First-principles data

r²SCAN predicts that Σ11 (113)[1-10] symmetric tilt grain boundary of CaF2-structured CoSi2 with substitutional Cu on Si sites (2.13 at/nm² of solute) has a nearest-neighbour Cu–Si spacing (minimum) of 2.24 Å, a nearest-neighbour Cu–Co spacing (minimum) of 2.33 Å and a GB expansion along the plane normal, referenced to the clean GB of -0.03 Å.